Calculated properties

cubic copper (Fm-3m, no. 225), Bi replacing Cu at the peak of the γ-surface path for a 1/6[11-2] displacement on (111)
functional: DFT (r2SCAN)
Bader charge of Bi at the site nearest the fault plane: 0.14 e
dNN(Bi), site closest to fault plane: 2.623 Å
QTAIM charge of Bi at a site remote from the fault: 0.14 e
shortest interatomic distance to Bi at a site far from the fault: 2.643 Å
defect relaxation volume away from the fault, in the bulk-like region: 16.3 Å³

bare W(110), tetrakis(dimethylamido)hafnium adsorbed on a full inhibitor layer of CF3COOH (bound by CF3COOH → C2OF3* + O* + ½ H2; 3.4 per nm²), less one molecule per cell,, 1.48 nm² cell
functional: r2SCAN+rVV10
remark: not checked against measurements; the adsorbed precursor is ionized, so this holds only at about one per cell
molecular adsorption energy (negative if bound): -1.46 eV

amorphous GaZnO_x (Ga/Zn = 5/1), O atom (bonded to 3 Ga at 1.84 to 2.02 Å), quenched structure 2, no defects
functional: r2SCAN with semicore states
remark: such values missed their lab check; a learned potential made the glass
¹⁷O quadrupole coupling constant (C_Q): 5.68 MHz

amorphous Si3N4 with 4.3 NH2 and 4.3 NH per nm², reaction RuO4 → RuO4* (in which the surface's Si-N bond parts) at a full inhibitor layer of CF3COOH (bound by CF3COOH + NH2* → C2O2F3* + NH3; 3.4 per nm²), 1.16 nm² cell, gas at 10 Pa
functional: transition-state theory on r2SCAN+rVV10
remark: not checked against measurements; from a constrained structure, not a true saddle; its edge-sharing tetrahedra may be unusually reactive; one patch of a glass that a learned potential made; the slab has a lower form; with estimated vibrations
Arrhenius Ea of the reaction from the adsorbed state at 250 °C: 3.55 eV
log10 of the first-order pre-exponential factor for reaction of the adsorbed species in s⁻¹ at 250 °C: 12.3
lg(k/s⁻¹) for the reaction starting from the adsorbed state, 250 °C: -21.9
log10 of the probability of reaction per gas-surface collision at 250 °C: -32.5

amorphous InZnO_x (In/Zn = 5/1), In atom (bonded to 6 O; 3.93 Å from the defect) at an O vacancy holding one H (charge +1; as H on metal; the missing O was bonded to 3 In; nearest metals In at 2.1 Å, In at 2.3 Å, In at 2.5 Å, In at 3.1 Å and In at 3.2 Å)
functional: DFT (r2SCAN)
remark: not checked against measurements; a learned potential made the glass; without the cell's charged background, about 0.2 eV higher per unit of positive charge; with the core hole its sign may differ
In 1s binding energy shift without final-state effects, relative to the In average in the defect-free film: -0.34 eV
In 1s binding energy shift without final-state effects, relative to the same atom in the absence of the defect: 0.02 eV

the gas-phase reaction Mo(CO)5 + Si(OH)2(OSiH3)2 → MoH(OSi(OH)(OSiH3)2)(CO)5, second reactant: a molecular model of a geminal silanol; surface modeled: silica
functional: r2SCAN-D4//ωB97X-D3(BJ)
remark: not checked against measurements
enthalpy change of the reaction at 298 K: -13.2 kJ mol⁻¹

hexagonal gallium nitride (P6_3mc, no. 186), Cd replacing Ga at the I1 fault, (0001) plane,, defect charge of -1
functional: HSE06 on r2SCAN geometries
remark: not checked against measurements
dopant segregation energy at the site closest to the fault plane, taken from the side of the polar fault with the lower dopant energy, negative values meaning segregation is favored: 0.058 eV
dopant segregation energy at the most favorable site near the fault, taken from the side of the polar fault with the lower dopant energy, negative values meaning segregation is favored: -0.005 eV

intermediate complex in the ligand exchange HfF4 + AlI3 → HfF3I + AlFI2 in the gas phase, off-path singlet with both the original and the newly formed bonds
functional: ωB97X-D3(BJ)
Hf–F distance (bond broken in the reaction): 2.22 Å
bond order (Mayer) of the Hf–F bond broken on going from reactants to products: 0.34
Al–I distance (bond broken in the reaction): 2.53 Å
bond order (Mayer) of the Al–I bond broken on going from reactants to products: 0.89
Hf–I separation for the bond created by the reaction: 3.04 Å
Mayer bond order of the new Hf–I bond made by the reaction: 0.42

amorphous InGaZnO4 of low density (5.53 g/cm³), O atom (bonded to 3 In and 1 Zn; 3.57 Å from the defect) at interstitial H (charge +1; as a hydroxyl; nearest metals In at 2.6 Å, In at 2.6 Å, In at 2.7 Å, Ga at 2.8 Å and Ga at 2.8 Å)
functional: LAK on r2SCAN geometries
remark: such values missed their lab check; a learned potential made the glass; includes a lasting rearrangement of the glass
¹⁷O quadrupole coupling constant (C_Q): -2.58 MHz

Si(100)-(2×1):H with one H per dimer atom, reaction Si-H* + Mo(MeCp)(CO)2(NO) → Si-Mo(CO)2(NO)* + MeCpH (Mo(MeCp)(CO)2(NO) = dicarbonyl(methylcyclopentadienyl)(nitrosyl)molybdenum), 1.18 nm² supercell
functional: HSE06-D3(BJ)//r2SCAN+rVV10
remark: not checked against measurements
reaction energy with the products still adsorbed, referenced to the separated reactants: 0.53 eV
reaction energy from the separated reactants to the separated products: 1.32 eV
reaction energy for desorption of the gaseous product: 0.78 eV

substitutional C at the Si site near the interface between SiO2 and the polar faces of 4H-SiC, Si-face (0001) 4H-SiC under study at interface 1 with SiO2, defect depth 3.2 Å in the 4H-SiC
functional: TASK
remark: one site in one model; one charge is only metastable; the same calculation in HSE06 missed its lab check
trap energy ET − EV for the +1/0 transition, with EV of 4H-SiC: -0.44 eV

vitreous GeO2, reaction Ge-O + H2O → Ge-OH + H-O of one molecule with one Ge-O bond, site selected as typical, Ge–O distance 1.75 Å, first shell of 4 O for the attacked Ge and 2 Ge for the leaving O, Ge–O–Ge = 122°
functional: r2SCAN+rVV10
remark: a learned potential made the glass; other bonds change too
zero-point energy correction to the pre-reaction complex energy (relative to the free gas and the empty glass): 0.15 eV

(110) 180° DW in the tetragonal phase of BaTiO3, at -1.5% biaxial strain perpendicular to the polar axis
functional: r2SCAN+rVV10
remark: not checked against measurements
EDW: 20.8 mJ/m²
domain-wall motion barrier per unit wall area: 51.6 mJ/m²
ΔP across the domain wall: 86.1 μC/cm2
dilatation normal to the domain wall: 0 pm
largest Bloch-like polar displacement in the wall: 0.000 Å

freestanding 1T-HfSe2 monolayer with one Bi adatom
functional: hybrid DFT (HSE06)
remark: depends on the cell's size; such values missed their lab check
trap level Et − Ev (0/1-): 1.47 eV
trap depth Ec − Et (0/1-): -0.11 eV
ε(0/-1) vs. vacuum: -4.67 eV

hydroxylated monoclinic HfO2(-111), with 2.3 terminal OH and 2.3 bridging OH per nm², C atom (bonded to 2 H and 2 C; one of 2 alike) of intact adsorbed butanal, coverage 0.76 per nm²
functional: r2SCAN ΔSCF on r2SCAN+rVV10 geometries
remark: its lab check passed, but had no case like this; a bond of the surface opens
C 1s BE (vs. E_vac of the adsorbate-free surface, one-point calibration to experiment): 289.69 eV

CsCl-type BeCu, geometry optimized at the r²SCAN level
functional: r2SCAN + Boltzmann transport with a constant mean free path
remark: this method missed its lab check
nH(295 K) from the magnitude of the mean Hall coefficient: 13.8 ×10²² cm⁻³
Hall-effect mobility at 295 K per nm of carrier mean free path: 0.712 cm²/Vs

one He atom on free-standing monolayer h-BN with a four-atom hole (one N and its three neighbours) whose 6 rim atoms are replaced by O
functional: rev-vdW-DF2 on r2SCAN+rVV10 geometries
remark: r2SCAN+rVV10 missed its lab check on the few such cases measured
physisorption energy (negative if bound): -0.026 eV

the aqueous cleavage of the Ge-H bond of GeH(GeH3)2-H (a cluster model of germanium) by H3PO4, 3 further explicit waters, etchant at 1 mol/L, direct path with no adduct
functional: LC-ωPBE-D3(BJ)/SMD//B3LYP-D4
remark: this method missed its lab check; ωB97M-V's barriers for Ge and SiGe are far above those from measured etch rates
effective activation Gibbs energy at 25 °C (maximum rise above the lowest preceding minimum, reactants included): 150.5 kJ mol⁻¹
log10 of the Eyring rate constant per bond (s⁻¹) at 25 °C and 1 M etchant: -13.6

bare CoSi2(111), ending in a Si-Co-Si trilayer, surface Si atom (bonded to 3 Co and 3 Si, and to Al of the adsorbate; level with the adsorbate-free surface's top heavy atom) beside intact adsorbed AlEt3, coverage 0.91 per nm²
functional: r2SCAN+rVV10
remark: at best metastable, as a reacted form is lower
d_min(Si–Co): 2.22 Å
d_max(Si–Co): 2.27 Å
lower end of the Si–Si bond-length range: 2.56 Å
Si-Si bond length (max): 2.59 Å
distance from surface Si to the bonded Al atom of the adsorbate: 2.56 Å

gas-phase ligand exchange Rh(acac)3 + BH3 → RhH(acac)2 + BH2OC(CH3)(CHC(CH3)(O)), acac: acetylacetonate
functional: PBE0-D3(BJ)//ωB97X-D3(BJ)
remark: not checked against measurements
enthalpy change of the reaction at 298 K: -123.3 kJ mol⁻¹

germanium dangling bond back-bonded to three germanium atoms near the interface of GeO2 with Ge(001), 1.5 angstroms inside the germanium from interface 2
functional: hybrid DFT (HSE06)
remark: one site in one model; this method failed its lab check on Si and SiC
spacing of the (q/q−1) and (q+1/q) charge transition levels, U_eff = ε(q/q−1) − ε(q+1/q), at q = 0: 0.52 eV

the reaction CH3NC(CH3)NCH* → CH3NC(CH3)NC* + H* on Co/Si-terminated CoSi(100)
functional: optB88-vdW//rev-vdW-DF2
remark: the same calculation in rev-vdW-DF2 missed its lab check; the saddle has no imaginary mode on a rigid slab; a much lower path may exist
activation energy (Ea) relative to the adsorbed reactant state: 1.16 eV

*H2O + *Cl → *HCl + *OH on Rh(211)
functional: rev-vdW-DF2
remark: freeing the products takes more than this barrier; a reactant or product has no intact minimum
O-H bond length in the transition state (breaking bond): 1.70 Å
H-Cl bond length in the transition state (forming bond): 1.38 Å
rigid-slab imaginary frequency at the first-order saddle point, given as a positive number: 171 cm^-1
net adsorbate charge at the transition state from Bader analysis: -0.44 e
change in forward activation energy on including zero-point energy: -0.11 eV

reaction SiH(OH)2-SiH3 + F⁻ (Si-Si cleavage, aqueous, Si cluster model), explicit solvation by 3 further H2O, 1 mol dm⁻³ etchant, by an associative mechanism
functional: LC-ωPBE-D3(BJ)/SMD//B3LYP-D4
remark: this method missed its lab check; the change with temperature is unreliable
log10 of the Eyring rate constant per bond (s⁻¹) at 80 °C and 1 M etchant: 1.3

(100) crystal plane of beta-phase ZrF4, as a surface, reaction Zr* + 4 F* + 3 Hhfac(g) → Zr vacancy + ZrF(hfac)3(g) + 3 HF(g) at a top Zr atom (originally bonded to 6 F), 1.54 nm² surface cell
functional: r2SCAN+rVV10
remark: this method missed its lab check on which materials etch
overall reaction energy per removed atom: 2.94 eV

additional H atom in a-Pd78Cu6Si16, lowest-energy site, averaged over cells
functional: DFT (r2SCAN)
remark: a lowest site has an imaginary mode, so a lower one may exist; a learned potential made the glass
distance from H to the nearest host atom: 1.81 Å
coordination number of H: 4

YAG (Y3Al5O12) (Ia-3d), interstitial Ta
functional: hybrid DFT (HSE06)
nearest-neighbour Ta–O distance, charge state +5: 1.85 Å
nearest-neighbour Ta–O distance, charge state +4: 1.85 Å
nearest-neighbour Ta–O distance, charge state +3: 1.93 Å
nearest-neighbour Ta–O distance, charge state +2: 1.87 Å
nearest-neighbour Ta–O distance, charge state +1: 1.95 Å
nearest-neighbour Ta–O distance, charge state -1: 2.15 Å

cubic boron arsenide, W(i)
functional: hybrid DFT (HSE06)
remark: a lower state may be missing; this method missed its lab check
lowest stable charge state q: 0.00 e

reactant complex of the gas-phase oxidative addition Mo(CH2CHCH2)Cp(CO) + NH3 → MoH(CH2CHCH2)(NH2)Cp(CO), in the singlet electronic state
functional: r2SCAN-D4//ωB97X-D3(BJ)
remark: not checked against measurements
relative enthalpy at 298 K (vs. separated reactants): -118.9 kJ mol⁻¹

parallel WSe2 bilayer at 50% of the in-plane displacement from AbA BcB to AbA CaC, -1% equibiaxial strain, bottom-up stacking notation, uppercase anions
functional: HSE06-D3(BJ) on r2SCAN+rVV10 geometries
remark: not checked against measurements; sensitive to the layer spacing, which this method didn't relax
relative energy with respect to AbA BcB stacking: 26.36 meV per unit cell

ring opening of adsorbed cyclo[C(CH)CCCHCH] to adsorbed CHCCHCHCC on the Si-terminated (011) surface of PtSi (lattice parameters b < a < c)
functional: rev-vdW-DF2
C–C separation in the transition state of the bond undergoing scission: 1.91 Å
rigid-slab imaginary frequency at the first-order saddle point, given as a positive number: 419 cm^-1
net adsorbate charge at the transition state from Bader analysis: -1.57 e
change in forward activation energy on including zero-point energy: -0.10 eV

gas-phase dissociation ZrF3(NMe2) → ZrF3 + NMe2
functional: PBE0-D3(BJ)//ωB97X-D3(BJ)
remark: not checked against measurements
bond dissociation energy at 0 K: 3.76 eV